DFT results

Q: What does rev-vdW-DF2 give for the band of the Si-O stretch of O bonded to Hf and Si (mixed with the Hf-O stretch of O bonded to Hf and Si; one mode per cell) at the reacting site after the step O-HfCl(OH)2* + H2O → O-Hf(OH)3* + HCl (earlier: HfCl4 binds at O-H and loses Cl as HCl, then H2O replaces the grafted group's Cl with OH, releasing HCl (twice)) on α-cristobalite SiO₂(101) surface with 4.9 single silanol groups per nm² (1.6 nm² supercell) (remark: the product may have lower forms)?
A: The mean bond length ⟨r⟩ of the stretching bonds is 1.621 Å.